First-principles data

With r2SCAN+rVV10, we obtain for the reaction O-H* + HfCpCl3 → O-Hf(C5H5)Cl2* + HCl (HfCpCl3 = trichloro(cyclopentadienyl)hafnium) on a-Al2O3 with a surface OH coverage of 7.2 per nm² (A = 1.11 nm² per cell) (remark: one patch of a glass that a learned potential made; other bonds change too; the slab has a lower form) a Hf-O distance of the bond formed in the reaction, in the product geometry of 1.86 Å.
With transition-state theory on optB88-vdW//r2SCAN+rVV10 (no better than guessing on published processes), we obtain for the initial uptake of bis(cyclopentadienyl)ruthenium after the inhibitor butylphosphonic acid (100 Pa; a full layer wherever it stays) on clean TiN(100) versus amorphous SiO2 with a surface OH density of 4.1 per nm² (gas-phase precursor at a pressure of 10 Pa) (remark: r2SCAN+rVV10 missed its lab check on sticking probabilities; first steps on ideal surfaces, not a film's selectivity; one patch of a glass that a learned potential made; the slab has a lower form; this approach missed its lab check on selectivity; uptake on TiN(100) may be too low) a decimal log of the ratio of uptake rates on TiN(100) and on SiO2 at 150 °C of -80.8, a decimal log of the ratio of uptake rates on TiN(100) and on SiO2 at 250 °C of -65.2 and a decimal log of the ratio of uptake rates on TiN(100) and on SiO2 at 350 °C of -54.5.